First-principles data

ordered Hg0.5Zn0.5S [Pmn21, no. 31], (1 1 0) surface, 10.6 Å thick film / PET-MAD-S 1.6 (machine-learned potential) / surface energy per unit area 0.6 J/m2
ZrTaC2 [P4/nmm] / r²SCAN / density of electronic states g(E) within roughly 0.2 eV on either side of the Fermi level 0.226 states/eV per atom
SrCa5O6 [C2/m] / SevenNet-l3i5+D3(BJ) (machine-learned potential) / B0 105 GPa
MAX-phase Nb2GaC, Hf dopant on a Nb site, 1 out of 16 / LDA / density of electronic states g(E) within roughly 0.4 eV on either side of the Fermi level 0.404 states/eV per atom
La2IrNi4Sb3 [P-4m2, no. 115], neutral missing La atom, 30-atom simulation cell / HSE / density of electronic states g(E) within roughly 0.4 eV on either side of the Fermi level 0.649 states/eV per atom
La2PdCu3Al4 [P-4m2, no. 115], Sn dopant on an Al site (site 1 of 3), 1 out of 16 / SevenNet-0 (machine-learned potential) / substitution energy 0.1 eV
Fe8Co7Ni [Fmmm, no. 69], Ir dopant on a Co site (site 1 of 4), 1 out of 14 / r²SCAN / density of electronic states g(E) within roughly 0.4 eV on either side of the Fermi level 0.600 states/eV per atom / spin polarization ratio near the Fermi energy -55.29 % / total spin magnetic moment of the cell 74.89 μB / largest single-site spin moment (m_max) 3.134 μB
Mn2FePtNi4 [P-1] / GGA-PBEsol / mean Mn–neighbor distance (12 nearest neighbors) 2.532 Å
Ca2PdAu3In2 [P3m1, no. 156], neutral missing Ca atom (14-fold site), 32-site supercell, all Δμ = 0 relative to the elemental phases / GGA-PBEsol / E_form 3.1 eV
ordered Zr0.5Ti0.5N [P4mm, no. 99], C dopant on a N site (site 1 of 8), C doping level: 6.25% / r²SCAN / density of electronic states g(E) within roughly 0.4 eV on either side of the Fermi level 0.393 states/eV per atom
In6Al7 [R-3m, no. 166] / r2SCAN+SOC / density of electronic states g(E) within roughly 0.4 eV on either side of the Fermi level 0.384 states/eV per atom
GeSi7 [R-3m], Sb substituting for Si (next to 6 Si), 1 in 28 / HSE (remark: doubtful: it includes the strain energy of another functional's geometry) / substitution energy 0.1 eV
RbKCuAs [Ama2, no. 40] / HSE / theoretical E_gap 1.9 eV
Sn2Si4C5Ge [P2, no. 3], neutral Si interstitial, 24-site supercell, all Δμ = 0 relative to the elemental phases / LDA (remark: doubtful: it includes the strain energy of another functional's geometry) / E_form 4.5 eV
TaV3Mo4 [Pmmm, no. 47], W dopant on a vanadium site (site 1 of 2), 1 out of 12 / HISS / density of electronic states g(E) within roughly 0.4 eV on either side of the Fermi level 0.633 states/eV per atom
La4Pd2Ag5 [P-1] / r²SCAN / density of electronic states g(E) within roughly 0.4 eV on either side of the Fermi level 0.661 states/eV per atom